First-principles data

## BaCuLi3Te3 (Pmm2)
r²SCAN+rVV10 results
shear modulus μ: 20 GPa
Young's modulus (Y): 50 GPa

## CdInIr (Pmmm)
r²SCAN+rVV10 results
shear modulus μ: 56 GPa
Young's modulus (Y): 146 GPa

## Ca3O12Se3 (P1)
r2SCAN results
shear modulus μ: 21 GPa
Young's modulus (Y): 52 GPa

## Ni9Pt7 (R-3m)
r2SCAN results
shear modulus μ: 103 GPa
Young's modulus (Y): 267 GPa